Simulation summary

| Compound | Symmetry | Method | E_f [eV atom⁻¹] |
|---|---|---|---|
| HMo4N2 | P-3m1, no. 164 | DFT-r2SCAN | -0.4 |
| Rb2As3 | Fmmm | r2SCAN+rVV10 | -0.5 |